1. cubic Ca6AuSiN2 (#225): SCAN average volume per atom 22 A^3/atom